DFT results

We ran DFT (r2SCAN) on the (1 0 1) CaAl2O4 surface (space group P21/m) and found that its surface energy is 1.2 J/m2.

We ran DFT (r2SCAN) on the (0 1 0) K2Zn3O4 surface (space group C2/c) and found that its surface energy is 0.6 J/m2.

When the (1 0 1) YRh3Si2 surface (space group Imma) is calculated with DFT (r2SCAN), the surface energy is 1.9 J/m2.

We ran r2SCAN+U on GdCuW2O8 (space group P-1) and found that its calculated least direct gap is 2.25 eV.

We ran r2SCAN+rVV10 on CdAlAsSe (space group R3m) and found that its lattice thermal conductivity in its best direction at 300 K by the Boltzmann equation in r2SCAN is 12.53 W/(m K).

We ran r2SCAN+DMFT at 600 K with a fixed double counting on Zr9Co7In14 (space group Fm-3m) and found that its daylight transmittance of a metal's 10 nm film by DMFT is 16 %, its paramagnet's gap in DMFT's optics is 0.0 eV, its weight of the conductivity under 0.5 eV by DMFT, as a share of the bands' is 111 %, its absorption coefficient at 5000 nm by DMFT is 20.1 per μm, its reflectance at 5000 nm by DMFT is 78 % and its solar absorptance of a flat surface by DMFT is 42 %.

When CdAl4As4S (space group Cm) is calculated with hybrid DFT (HSE06), the calculated least direct gap is 1.06 eV.

We ran DFT (r2SCAN) on the (010) surface of Al5P3Se3 (space group Pmm2) and found that its surface energy is 1.0 J/m2.